Computed values

| crystal | symmetry | functional | result |
|---|---|---|---|
| AsTeS₃ | P2₁/c, No. 14 | r2SCAN+rVV10 shifted to the HSE06 gap | static refractive index n(0) 3.60; high-frequency dielectric constant 12.9; refractive index n (λ = 589 nm) 4.00; zero-frequency electronic birefringence Δn(0) 0.605; Δn(589 nm) 2.232; direct absorption edge (α = 1 μm⁻¹) 0.48 eV |
| SrIn(BF₄)F₂ | P1, No. 1 | r2SCAN+rVV10 shifted to the HSE06 gap | static refractive index n(0) 1.57; high-frequency dielectric constant 2.48; refractive index n (λ = 589 nm) 1.61; zero-frequency electronic birefringence Δn(0) 0.041; Δn(589 nm) 0.059; V-number 21 |
| C2H10As2N2O4 | C2/c | r2SCAN+rVV10 shifted to the HSE06 gap | static refractive index n(0) 1.71; high-frequency dielectric constant 2.92; refractive index n (λ = 589 nm) 1.74; zero-frequency electronic birefringence Δn(0) 0.065; Δn(589 nm) 0.072; V-number 36 |
| CsLiPtBr₆ | P312, No. 149 | r2SCAN+rVV10 shifted to the HSE06 gap | static refractive index n(0) 1.99; high-frequency dielectric constant 3.95; refractive index n (λ = 589 nm) 2.14; zero-frequency electronic birefringence Δn(0) 0.046; Δn(589 nm) 0.086; V-number 6.2 |
| ordered CaI₀.₅Cl₁.₅ | C2/m, No. 12 | r2SCAN+rVV10 shifted to the HSE06 gap | static refractive index n(0) 1.74; high-frequency dielectric constant 3.04; refractive index n (λ = 589 nm) 1.77; zero-frequency electronic birefringence Δn(0) 0.033; Δn(589 nm) 0.036; V-number 35 |
| BaSrAuSb | F-43m | r2SCAN+rVV10 shifted to the HSE06 gap | static refractive index n(0) 4.05; high-frequency dielectric constant 16.4; refractive index n (λ = 589 nm) 3.01; direct absorption edge (α = 1 μm⁻¹) 1.34 eV; calculated absorption onset relative to the band gap 0.44 eV; direct absorption edge (α = 10 μm⁻¹) 1.35 eV |
| Ra₂Cu(OH)₆ | P2₁/c, No. 14 | r2SCAN shifted to the HSE06 gap | static refractive index n(0) 1.70; high-frequency dielectric constant 2.89; refractive index n (λ = 589 nm) 1.72; zero-frequency electronic birefringence Δn(0) 0.026; Δn(589 nm) 0.030; V-number 55 |
| gamma0-Li₂ZnSiO₄ | - | r2SCAN shifted to the HSE06 gap | static refractive index n(0) 1.64; high-frequency dielectric constant 2.68; refractive index n (λ = 589 nm) 1.65; zero-frequency electronic birefringence Δn(0) 0.020; Δn(589 nm) 0.021; V-number 63 |